DFT results

formula, space group, case, method, remark, surface energy [J/m²]
Ru1 Zn1 Zr2 (110) surface, P4/mmm, 9.2 Å thick film, r²SCAN+D3(BJ)-ATM, -, 1.98
Sc3 Y2 (110) surface, I4/mmm, 4.8 Å thick film, PBEsol, -, 1.10
CaCu2GaGe, Imm2, "(010) surface, 12.2 Å film", HSE06, doubtful: it includes the strain energy of another functional's geometry, 1.11
Bi2 Pt1 Se1 (11-20) surface, R-3m, 5.9 Å thick film, HISS, doubtful: it includes the strain energy of another functional's geometry, 0.57
N2 S1 Sb1 Ti4 (11-20) surface, P-6m2, 4.8 Å thick film, r²SCAN, -, 1.53
Nb1 O4 V1 (001) surface, C2/m, 18.7 Å thick film, PET-OMat-S (machine-learned potential), -, 0.65
C2 Nb1 Ta1 (11-20) surface, R3m, 4.6 Å thick film, r²SCAN+SOC, doubtful: it includes the strain energy of another functional's geometry, 3.50
Cs2 F4 V1 (001) surface, I4/mmm, 7.3 Å thick film, r²SCAN, not the ground state, 0.11
Cu4As, I4/m, "(110) surface, 8.2 Å film", r²SCAN, -, 0.14
tantalum monoxide (TaO), Pm-3m, "(110) facet, 12.8 Å thick film", HISS, doubtful: it includes the strain energy of another functional's geometry, 3.09
TiAgAl2, P4mm, "(110) surface, 10.5 Å film", r²SCAN+SOC, doubtful: it includes the strain energy of another functional's geometry, 1.32
Co1 Ge1 Ru1 Ti1 (110) surface, F-43m, 6.3 Å thick film, PET-OMat-S (machine-learned potential), -, 1.67
scandium monoxide (ScO), R-3m, "(11-20) facet, 9.8 Å thick film", MACE-MPA-0+D3(BJ) (machine-learned potential), -, 1.07
Au4 La1 Mg2 Zn1 (10-10) surface, R-3m, 3.9 Å thick film, r²SCAN, -, 1.01
alpha-TeVO4, P21/c, "(001) surface, 6.0 Å film", r²SCAN+rVV10, doubtful: it includes the strain energy of another functional's geometry, 0.67
Ir1 Ni5 Zn4 (110) surface, P4/mmm, 3.7 Å thick film, PET-OMat-S (machine-learned potential), -, 1.71